{"compound": "O vacancy with 2 added F atoms near the amorphous Al2O3/amorphous InGaZnO4 interface", "system": "distance from interface 1 into the amorphous InGaZnO4: 0.2 Å", "method": "HISS", "remark": "one site in one model; shallow levels aren't counted", "stable charge state q at EF = EV (amorphous InGaZnO4) [e]": 2, "thermodynamically stable charge state for EF at the a-InGaZnO4 CBM [e]": 0.00}
{"compound": "B on Si's site near the interface of amorphous SiO2 on amorphous InGaZnO4 (model 2)", "system": "3.0 Å into the amorphous SiO2 from interface 1", "method": "HSE06 hybrid DFT", "remark": "one site in one model; shallow levels aren't counted; includes a wider rearrangement of the stack", "stable charge state q at EF = EV (amorphous InGaZnO4) [e]": 1, "thermodynamically stable charge state for EF at the a-InGaZnO4 CBM [e]": -1}